Computed values

With PBE, we obtain for CaZn3Te4 (Amm2) (remark: doubtful) a one-third of the trace of the high-frequency dielectric tensor of 7.423 and a long-wavelength index of refraction (isotropic average) of 2.724.

Calculations on WMo (Cmmm) with PBE yield a density of states within about 0.2 eV of the Fermi energy of 0.539 states/eV per atom and an average electron speed at the Fermi level of 7.542 10⁵ m/s.

With LDA, we obtain for Cs2Cu3ZrF12 (R-3m) a net spin moment of 0.07 μB/atom.

Calculations on NbSiC2 (R3m) with rVV10 yield a density of states within about 0.2 eV of the Fermi energy of 0.468 states/eV per atom and an average electron speed at the Fermi level of 3.323 10⁵ m/s.

Calculations on fcc elemental erbium (uniaxial strain ∥ [001]: +1.6%) with MACE-MPA-0 (machine-learned potential) yield an energy difference ΔE with respect to the unstrained lattice of 1.078 meV atom⁻¹ and a uniaxial stress (tension positive) of 0.709 GPa.

Calculations on a two-dimensional (2D) nanosheet of ordered W0.5Mo0.5S2 with PBEsol yield an ionisation energy of 5.86 eV.

With LDA, we obtain for laffittite (AgHgAsS3) (-3% biaxial strain parallel to (001)) (remark: doubtful) a hole conductivity effective mass (directional harmonic mean) of 0.945 m_0.

Calculations on CdHgZnS3 (Imm2) (+2.25% shear strain between [001] and [100]) with LDA yield a computed minimum direct band gap of 0.559 eV.

Calculations on AgCuCl2 (P3m1) (+2.4% biaxial strain parallel to (0001)) with GFN1-xTB (tight binding) yield a minimum optical phonon frequency ω_min at the Γ point (imaginary modes negative) of 39.95 cm-1.

Calculations on Pb3ZrTi2O9 (Cmmm) (pressurized to 2 GPa) with PBE yield a computed bandgap energy of 2.08 eV.

Calculations on Sn3ZrPtS7 (I4mm) with PBEsol yield a density of states within about 0.4 eV of the Fermi energy of 0.230 states/eV per atom.

Calculations on LiHgP (F-43m) (+2% biaxial strain parallel to (111)) with PBE+D3(BJ) yield a minimum optical phonon frequency ω_min at the Γ point (imaginary modes negative) of 151.2 cm-1.

With PBEsol, we obtain for Ge2CO6 (C2) a conduction-band effective mass of 0.52 m_0.

Calculations on Sn5C4Ge (R3m) with LAK yield a density of states within about 0.2 eV of the Fermi energy of 0.343 states/eV per atom.

Calculations on monoclinic niobium(IV) telluride (-0.8% biaxial strain parallel to (001)) with r²SCAN+D3(BJ) yield a density of states within about 0.2 eV of the Fermi energy of 0.376 states/eV per atom, an energy difference ΔE with respect to the unstrained lattice of 1.301 meV atom⁻¹ and a half-trace of the in-plane stress tensor (compression negative) of -0.859 GPa.

With PBEsol, we obtain for caesium lead chloride (Amm2) a ΔE relative to Pm-3m of -13.28 meV atom⁻¹.